Simulation summary

GeSb2Se4, ultrathin sheet by rev-vdW-DF2 (remark: doubtful) => electron affinity 5.74 eV
TiSiC2 (P3m1, no. 156), P3m1 order with 38% unlike pairs by PET-OMAD-S (machine-learned potential) => volume 11.6 Å³/atom
SnGeS2Se2, ultrathin sheet, -2% uniaxial strain along a shortest lattice vector by MS2 => electron affinity 5.37 eV
scandium indium aluminum nitride Sc3InAlN5 (R3m, no. 160) by PET-OMat-S (machine-learned potential) => energy of formation -1.31 eV/atom